Computed values

compound; symmetry; method; bulk modulus [GPa]
Ge3Sn2S2Te3; R3m; PET-OMat-S (machine-learned potential); 31